DFT results

HfZrO4 [Pc], W on Hf's site next to Y on Hf's site, polar orthorhombic phase, Hf and Zr in alternate (001) planes, charge 0, spin 1/2, about C1 symmetry, nucleus: Zr with 7 O at 2.03 to 2.27 Å, 3.49 Å from the atom with the most spin by PBEsol on HSE06 geometries => net spin on the atom (in its Voronoi cell) 0.006 electrons
amorphous InGaZnO_x (In/Ga/Zn molar ratio 2/1/2), O atom (bonded to 3 In; 2.91 Å from the defect) at an O vacancy with one H 2.2 Å away (charge -1; as H on metal; the missing O was bonded to 3 In and 1 Ga; the metals nearest to the vacant site are Ga at 1.6 Å, In at 2.2 Å, In at 2.5 Å, In at 2.5 Å and Ga at 3.4 Å) by LAK on r2SCAN geometries (remark: such values missed their lab check; a learned potential made the glass; it may ionize in a larger cell; metals trap two of the electrons, and in HSE06 such forms are almost never as stable as charge +1) => quadrupole coupling C_Q of ¹⁷O 5.54 MHz
MgAl2O4 spinel [Fd-3m], Au on Mg's site by DFT-HSE06 (remark: spin-orbit coupling matters here, and is left out; less sure for a partly filled d or f shell; the host's gap may be too narrow) => transition level above valence band (+2/+1) 1.05 eV, transition level below conduction band (+2/+1) 6.13 eV, transition level above valence band (+1/0) 1.78 eV, transition level below conduction band (+1/0) 5.40 eV, transition level above valence band (0/-1) 3.23 eV, transition level below conduction band (0/-1) 3.95 eV
(101)-oriented α-cristobalite SiO₂ with 4.9 × 10¹⁴ surface OCH₃ groups/cm², C atom (in CH3AlCl; bonded to 3 H and Al) of reacted AlMe2Cl (split into CH3AlCl (on O) and C2H6 (with CH3 from the slab, with no bond to the surface)), at a coverage of 0.61/nm² by r2SCAN on r2SCAN+rVV10 geometries (remark: other products may be lower) => Bader charge of C (ground state) -0.61 e, Bader charge of C (with the core hole, counting its charge) -1.35 e, adsorbate's gain of Bader electrons with the core hole (which overstates the charge transfer) 0.07